With HSE06 with spin-orbit coupling, we obtain for GaGeSe (P63mc) a computed energy gap of 1.00 eV. With rev-vdW-DF2, we obtain for BaMgCdSb$_2$ (Pnma, No. 62) an enthalpy of formation of -0.66 eV per atom. Calculations on HfCl$_2$ (P6$_3$/mmc, No. 194) (temperature: 300) with r2SCAN+rVV10 yield a κ$_L$,c(300 K) from DFT (r2SCAN) + phonon BTE of 1.17 W/mK and an increase in lattice thermal conductivity on isotopic purification at 300 K (dispersion-corrected r2SCAN) of 9.7 %. Calculations on a (210)-oriented Fe$_7$Ga$_5$Al$_{19}$ surface (Pm, No. 6) (treated as non-magnetic) with r²SCAN (remark: may be polar) yield a surface energy of 1.61 J/m^2. With Boltzmann equation in PET-OMat, on a structure that the potential relaxed and DFT didn't, we obtain for MgNiO$_2$ (P4/mmm, No. 123) (temperature: 300, grain: 20) (remark: without scattering by spins) an average κ$_L$ at 300 K (MLIP, BTE) of 32.72 W/mK, a lattice thermal conductivity along the most conductive direction at 300 K from the Boltzmann transport equation with a machine-learned potential of 33.76 W/mK, a phonon thermal conductivity κ$_{ph}$ in the direction where it is lowest, from the Boltzmann equation with an ML potential at 300 K of 30.64 W/mK, a ratio of maximum to minimum directional lattice thermal conductivity at 300 K from the Boltzmann transport equation with a machine learning interatomic potential of 1.10, a Tr(κ$_L$)/3 of the isotope-pure crystal at 300 K from the phonon Boltzmann equation with an ML interatomic potential of 33.97 W/mK and a κ$_{lat}$ (a axis, 300 K, MLIP-BTE) of 33.76 W/mK. Calculations on a (311)-oriented PdZn surface (Cmmm, No. 65) with r²SCAN yield a workfunction of 4.56 eV. Calculations on Ru2GeSi (P21) (temperature: 600, bands: hse06, doping: 19) with Boltzmann transport at a constant relaxation time (r2SCAN's bands fitted to HSE06's, with spin-orbit coupling) yield a Seebeck coefficient at 600 K and a hole concentration of 10¹⁹ cm⁻³ in the constant relaxation time approximation of 398 μV K⁻¹, a hole conductivity effective mass at 600 K and a carrier concentration of 10¹⁹ cm⁻³ of 1.46 m_0, a N$_v$*K* for 10¹⁹ holes/cm³ at T = 600 K of 2.7, a maximum p-type power factor at 600 K (τ = 10 fs) of 37.1 μW/(cm K²), a best-axis power factor S²σ at optimal hole doping at 600 K for a relaxation time of 10 fs of 39.7 μW/(cm K²) and a thermoelectric power factor (PF) anisotropy ratio, best/worst axis, with hole doping optimised for the best axis (T = 600 K) of 1.1. Calculations on the (110) surface of MgBeSe2 (I-42d) with r2SCAN+rVV10 yield a surface energy of 0.63 J/m^2.